We ran rigid-ion Morse (force field) on Ba2SrO3 (space group Immm) and found that its volume is 19.5 Å³ per atom. When Rb2InBiI6 (space group #148) (-1.2% biaxial strain in the (11-20) plane) is calculated with DFT (PBEsol), the lowest optical phonon at the zone centre (negative if imaginary) is 20.28 cm⁻¹. When SiS (space group Cmc21) is calculated with OFR2, the calculated smallest direct gap is 0.334 eV. When Cl (space group #64) (at 2 GPa) is calculated with HSE06+D3, the calculated band gap is 4.23 eV. When Ba3OS2 (space group #164) is calculated with hybrid DFT (HSE06), the lattice constant a is 4.300 Å, the lattice constant c is 10.66 Å, the density is 4.787 g/cm³ and the mean distance to the nearest neighbour is 3.016 Å. When chalcopyrite CuAlSe2 (space group I-42d) (+2% biaxial strain in the (100) plane, other dimensions held) is calculated with DFT (PBEsol), the lowest optical phonon at the zone centre (negative if imaginary) is 65.09 cm⁻¹. When ilmenite-type LiNbO3 (+1% biaxial strain in the (11-20) plane) is calculated with PBEsol+DMFT, the largest lasting moment of a d shell in the paramagnet is 0.000 μB and the largest instantaneous moment of a d shell is 1.365 μB. We ran DFT (PBEsol) on AgAsSnS4 (space group #74) (remark: doubtful) and found that its mean electronic relative permittivity is 11.77 and its long-wavelength refractive index (mean over directions) is 3.431. When AuGaTe2 (space group #122) (+3.6% uniaxial strain along [110], other dimensions held) is calculated with hybrid DFT (HSE06), the energy relative to the unstrained cell is 9.531 meV/atom and the uniaxial stress, positive in tension is 2.734 GPa. We ran optPBE-vdW on Sr2Li2SiGe (space group #99) and found that its volume is 24.7 Å³ per atom. When ordered GeS0.2Se0.8 (space group #12) is calculated with HSE12s, the volume is 21.7 Å³ per atom. When Cd4HgS5 (space group I-4) is calculated with PET-OMAD-S (machine-learned potential) (remark: without LO-TO splitting), the highest zone-center phonon is 286 cm⁻¹.